DFT results

[r2SCAN meta-GGA] Sc4GeSiC [Cmcm]: states at the Fermi level per eV per atom of its element (Sc 3d) = 0.11, states at the Fermi level per eV per atom of its element (Ge 4s) = 0.002, states at the Fermi level per eV per atom of its element (Ge 4p) = 0.040, states at the Fermi level per eV per atom of its element (Si 3p) = 0.040, states at the Fermi level per eV per atom of its element (C 2p) = 0.015
[r2SCAN+rVV10] C7H12O10SZn [Cc]: formation energy = -0.84 eV per atom
[r2SCAN meta-GGA] LaNiAu2 [Cmcm]: states at the Fermi level per eV per atom of its element (La 5d) = 0.58, states at the Fermi level per eV per atom of its element (La 4f) = 0.089, states at the Fermi level per eV per atom of its element (Ni 3d) = 0.60, states at the Fermi level per eV per atom of its element (Au 5d) = 0.071
[r2SCAN+rVV10] manganese(II) telluride [Pnma, orthorhombic]: electrons per atom (filled shells, Mn 3d) = 5.4, band centre from the valence band top (filled shells, Mn 3d) = -2.87 eV, electrons per atom (filled shells, Te 5s) = 1.8, band centre from the valence band top (filled shells, Te 5s) = -10.73 eV, electrons per atom (filled shells, Te 5p) = 4.9, band centre from the valence band top (filled shells, Te 5p) = -2.22 eV
[r2SCAN meta-GGA] Ba2Ag7Zn [P-4m2]: quadrupole coupling size (Zn) = 9.17 MHz, highest NQR line (Zn) = 2.75 MHz
[r2SCAN+rVV10] Br1 Cl2 Nd1 [P21/m, monoclinic]: nearest neighbours (Nd–Cl) = 2.89 Å, nearest neighbours (Nd–Br) = 3.04 Å
[r2SCAN meta-GGA] F6 Ga1 Li1 Mg1 [P42nm, tetragonal]: mean electron effective mass = 0.63 electron masses
[r2SCAN+rVV10] AuSn6Se3S2 [C2/m]: states at the Fermi level = 0.29 per eV per atom
[r2SCAN meta-GGA] BaAlBO4 [Cm]: field gradient Vzz (Ba) = 9.09 ×10²¹ V/m², field gradient's asymmetry (Ba) = 0.05, quadrupole coupling size (Ba) = 51.9 MHz, highest NQR line (Ba) = 26.0 MHz, field gradient Vzz (Al) = 0.25 ×10²¹ V/m², field gradient's asymmetry (Al) = 0.70
[r2SCAN meta-GGA] Cs4 H10 Mg3 [Cmce, orthorhombic]: bulk modulus = 21 GPa
[r2SCAN meta-GGA] Mo3Fe8Ir [P3m1]: states at Fermi level with spin-orbit coupling = 0.93 per eV per atom
[r2SCAN meta-GGA] C1 Co1 Ru2 Sc1 [P4/mmm, tetragonal]: colour CIELAB (L*) = 77, colour CIELAB (a*) = -2, colour CIELAB (b*) = 2, colour CIELAB (C*) = 2